DFT results

Task: estimate the r²SCAN+rVV10 result for the (0001) face of LiScTe₂ in P3̄m1, trigonal.
Answer: surface energy per unit area 0.49 J/m2

Task: estimate the r²SCAN+U, by a search for non-collinear orders result for Fe₄Sc₂O₉ in R3̄c, rhombohedral.
Answer: total magnetization from a noncollinear calculation 3.30 μB per formula unit